DFT results

a-Ga-Zn-O (cation ratio Ga:Zn = 5:1), Ga atom (with a share of the trapped electrons; neighbours O at 1.84, 1.89 and 2.04 Å; H at 2.20 Å; nearest metal Ga at 2.39 Å; 1.92 Å from the defect) at an O vacancy holding one H (charge -1; as H on metal; the missing O was bonded to 3 Ga; nearest metals Ga at 1.9 Å, Ga at 2.0 Å, Ga at 2.5 Å, Ga at 2.9 Å and Zn at 3.0 Å); HSE06 ΔSCF on r2SCAN geometries (remark: not checked against measurements; a learned potential made the glass; metals trap two of the electrons; includes a lasting rearrangement of the glass; without the cell's charged background, about 0.2 eV higher per unit of positive charge); Ga 2p chemical shift in binding energy, referenced to the average of all Ga sites in the defect-free film: -0.94 eV
amorphous multicomponent oxide with In, Ga and Zn cations in a mole ratio of 1:3:6, Ga atom (with a share of the trapped electrons; neighbours O at 1.86, 1.87 and 1.87 Å; nearest metal Zn at 2.61 Å; 1.63 Å from the defect) at an O vacancy (charge 0; the missing O was bonded to 1 Ga and 3 Zn; nearest metals Ga at 1.6 Å, Zn at 1.7 Å, Zn at 1.8 Å, Zn at 2.7 Å and Zn at 3.0 Å); LAK ΔSCF on r2SCAN geometries (remark: not checked against measurements; a learned potential made the glass); Ga 2p chemical shift in binding energy, referenced to the average of all Ga sites in the defect-free film: -0.68 eV
a-Ga-Zn-O (cation ratio Ga:Zn = 1:1), Ga atom (with a share of the trapped electrons; neighbours O at 1.83, 1.90 and 1.91 Å; nearest metal Ga at 2.43 Å; 1.72 Å from the defect) at an O vacancy (charge 0; the missing O was bonded to 2 Ga and 1 Zn; nearest metals Ga at 1.2 Å, Ga at 1.7 Å, Zn at 2.7 Å, Ga at 3.1 Å and Zn at 3.3 Å); HSE06 ΔSCF on r2SCAN geometries (remark: not checked against measurements; a learned potential made the glass); Ga 2p chemical shift in binding energy, referenced to the average of all Ga sites in the defect-free film: -0.36 eV
amorphous In-Ga oxide (In:Ga = 2:1), Ga atom (with a share of the trapped electrons; neighbours O at 1.89, 1.91, 2.08 and 2.08 Å; nearest metal In at 2.66 Å; 1.85 Å from the defect) at an O vacancy (charge 0; the missing O was bonded to 1 In and 2 Ga; nearest metals In at 1.8 Å, Ga at 1.8 Å, Ga at 2.7 Å, Ga at 3.0 Å and In at 3.6 Å); r2SCAN ΔSCF (remark: not checked against measurements; a learned potential made the glass; the structure isn't a minimum in HSE06; it may ionize in a larger cell); Ga 2p chemical shift in binding energy, referenced to the average of all Ga sites in the defect-free film: -0.53 eV
monoclinic ZrO$_{2}$, C–Ga defect pair ($\mathrm{C_{O}}$–$\mathrm{Ga_{Zr}}$), charge -3, on the O site with 4 Zr at 2.15 to 2.27 Å, atom: Ga with 3 O at 1.90 to 2.06 Å and 1 C at 1.95 Å, part of the defect; HSE06 ΔSCF on r2SCAN geometries (remark: such values missed their lab check, which had only other elements); Ga 2p core-level binding energy shift relative to substitutional Ga on the Zr site in charge state -1: -1.20 eV
a-Ga-Zn-O (cation ratio Ga:Zn = 2:1), Ga atom (neighbours O at 1.87, 1.92, 1.93, 1.95 and 1.95 Å; nearest metal Ga at 2.89 Å), quenched sample no. 5, free of defects; HSE06 ΔSCF on r2SCAN geometries (remark: not checked against measurements; a learned potential made the glass); Ga 2p chemical shift in binding energy, referenced to the average of all Ga sites in the defect-free film: -0.29 eV
a-Ga-Zn-O (cation ratio Ga:Zn = 1:2), Ga atom (with a share of the trapped electrons; neighbours O at 1.83, 1.90 and 1.91 Å; nearest metal Ga at 2.48 Å; 1.43 Å from the defect) at an O vacancy (charge 0; the missing O was bonded to 3 Ga; nearest metals Ga at 1.4 Å, Ga at 1.7 Å, Ga at 2.4 Å, Zn at 3.4 Å and Zn at 3.7 Å); r2SCAN ΔSCF (remark: not checked against measurements; a learned potential made the glass; includes a lasting rearrangement of the glass); Ga 2p chemical shift in binding energy, referenced to the average of all Ga sites in the defect-free film: -0.15 eV
amorphous multicomponent oxide with In, Ga and Zn cations in a mole ratio of 2:1:2, metal with a share of the trapped electrons at an O vacancy holding one H (charge -1; with two electrons trapped on metals); LAK ΔSCF on r2SCAN geometries (remark: not checked against measurements; a learned potential made the glass; without the cell's charged background, about 0.2 eV higher per unit of positive charge; most sites may ionize in a larger cell; some sites aren't minima in HSE06; some sites include a lasting rearrangement of the glass; most sites are probably less stable than at charge +1); Ga 2p ⟨ΔE$_{b}$⟩ over 8 Ga sites (zero at the mean Ga binding energy of the film without defects): -0.52 eV; Ga 2p BE shift vs. the defect-free film's Ga mean (lowest of 8 Ga sites): -0.76 eV; highest Ga 2p core-level shift among 8 Ga sites, relative to the mean Ga 2p binding energy of the defect-free film: -0.35 eV; In 3d ⟨ΔE$_{b}$⟩ over 28 In sites (zero at the mean In binding energy of the film without defects): -0.33 eV; In 3d BE shift vs. the defect-free film's In mean (lowest of 28 In sites): -0.84 eV; highest In 3d core-level shift among 28 In sites, relative to the mean In 3d binding energy of the defect-free film: 0.04 eV
amorphous Ga$_{2}$O$_{3}$ (a-Ga$_{2}$O$_{3}$), Ga atom (with a share of the trapped electrons; neighbours O at 1.89, 1.98 and 2.02 Å; nearest metal Ga at 2.52 Å; 1.69 Å from the defect) at an O vacancy (charge 0; the missing O was bonded to 3 Ga; nearest metals Ga at 1.4 Å, Ga at 1.7 Å, Ga at 2.3 Å, Ga at 3.3 Å and Ga at 3.4 Å); HSE06 ΔSCF on r2SCAN geometries (remark: not checked against measurements; a learned potential made the glass; includes a lasting rearrangement of the glass); Ga 2p chemical shift in binding energy, referenced to the average of all Ga sites in the defect-free film: -0.72 eV
amorphous Ga-Zn oxide (Ga:Zn = 1:5), Ga atom (with a share of the trapped electrons; neighbours O at 1.91, 1.97 and 1.97 Å; nearest metal Zn at 2.44 Å; 1.59 Å from the defect) at an O vacancy (charge 0; the missing O was bonded to 1 Ga and 3 Zn; nearest metals Ga at 1.6 Å, Zn at 1.7 Å, Zn at 2.6 Å, Zn at 2.8 Å and Ga at 3.2 Å); HSE06 ΔSCF on r2SCAN geometries (remark: not checked against measurements; a learned potential made the glass); Ga 2p chemical shift in binding energy, referenced to the average of all Ga sites in the defect-free film: -0.40 eV
amorphous multicomponent oxide with In, Ga and Zn cations in a mole ratio of 10:1:1, Ga atom (neighbours O at 1.85, 1.85, 2.03 and 2.13 Å; H at 1.64 Å; nearest metal In at 3.03 Å; 1.64 Å from the defect) at an O vacancy holding one H (charge +1; as H on metal; the missing O was bonded to 3 In and 1 Ga; nearest metals Ga at 1.8 Å, In at 2.2 Å, In at 2.5 Å, In at 2.8 Å and In at 3.6 Å); r2SCAN ΔSCF (remark: not checked against measurements; a learned potential made the glass; the structure isn't a minimum in HSE06; without the cell's charged background, about 0.2 eV higher per unit of positive charge); Ga 2p chemical shift in binding energy, referenced to the average of all Ga sites in the defect-free film: 0.10 eV
Al2SiO5 on GaN(0001), Ga atom (bonded to 3 N at 1.89 to 1.91 Å and 1 Cl at 2.40 Å; bonded to the added Cl; 1.2 Å into the GaN from the interface at the Ga face (0001) of GaN) at a Ga dangling bond (backed by three N) with added Cl (charge +2; at the interface at the Ga face (0001) of GaN) in a stack; HSE06 ΔSCF (remark: atoms' shifts narrowly missed their lab check; one small model of the interface; includes a wider rearrangement of the stack; atoms move off their sites); Ga 2p core-level shift (CLS) referenced to the same atom in the defect-free cell: 1.55 eV
a-In-Ga-O (cation ratio In:Ga = 1:2), Ga atom (with a share of the trapped electrons; neighbours O at 1.84, 1.95 and 2.05 Å; nearest metal Ga at 2.63 Å; 1.49 Å from the defect) at an O vacancy (charge 0; the missing O was bonded to 3 Ga; nearest metals Ga at 1.5 Å, Ga at 1.5 Å, Ga at 2.4 Å, Ga at 3.0 Å and Ga at 3.0 Å); HSE06 ΔSCF on r2SCAN geometries (remark: not checked against measurements; a learned potential made the glass); Ga 2p chemical shift in binding energy, referenced to the average of all Ga sites in the defect-free film: -0.16 eV
amorphous multicomponent oxide with In, Ga and Zn cations in a mole ratio of 5:1:3, Ga atom (neighbours O at 1.89, 1.91, 1.98 and 2.11 Å; H at 1.61 Å; nearest metal In at 2.99 Å; 1.61 Å from the defect) at an O vacancy with one H 3.8 Å away (charge -1; as H on metal; the missing O was bonded to 1 Ga and 2 Zn; the metals nearest to the vacant site are In at 1.6 Å, In at 1.8 Å, Zn at 1.9 Å, Zn at 3.5 Å and In at 3.6 Å); r2SCAN ΔSCF (remark: not checked against measurements; a learned potential made the glass; it may ionize in a larger cell; metals trap two of the electrons, and in HSE06 such forms are almost never as stable as charge +1; without the cell's charged background, about 0.2 eV higher per unit of positive charge); Ga 2p chemical shift in binding energy, referenced to the average of all Ga sites in the defect-free film: 0.33 eV
pseudomorphic Al0.25Ga0.75N on GaN(0001), Ga atom (bonded to 3 N at 1.89 to 1.90 Å; 2.1 Å from the defect's centre; 0.9 Å into the GaN from the interface at the Ga face (0001) of GaN) at an N vacancy with added H (charge +2; 1.4 Å into the GaN from the interface at the Ga face (0001) of GaN) in a stack; PBEsol ΔSCF on HSE06 geometries (remark: atoms' shifts narrowly missed their lab check; one small model of the interface; the alloy is an ordered stand-in; the passivant doesn't stay bonded at the defect); E$_{B}$(Ga 2p) − ⟨E$_{B}$⟩(Ga 2p inside defect-free GaN): 1.27 eV; initial-state term of the Ga 2p XPS chemical shift, measured from the mean peak position within the GaN layer of the defect-free model: 1.47 eV; Ga 2p core-level shift due to final-state screening, measured from the interior average of the GaN with the defect absent: -0.20 eV
GaN, Be–P defect pair ($\mathrm{Be_{Ga}}$–$\mathrm{P_{N}}$), charge -1, atom: Ga with 3 N at 1.94 to 1.95 Å and 1 P at 2.20 Å, 2.2 Å from the defect; HSE06 ΔSCF on r2SCAN geometries (remark: such values missed their lab check, which had only other elements); ΔE$_{B}$(Ga 2p) relative to the perfect crystal: -0.64 eV